Computed values

Q: What does GAM give for Cs4 S1 Se1 Te4 Tl4 [P-1] (ε_biax = -0.75% in the (001) plane)?
A: The energy relative to the unstrained cell is 0.363 meV/atom and the mean in-plane stress, positive in tension is -0.132 GPa.

Q: What does rVV10 give for C26H12Se8 [P-1] (on the lattice of C26H12S8)?
A: The mean distance to the nearest neighbour is 1.317 Å and the mean distance from the Se site to its 2 nearest neighbours is 1.898 Å.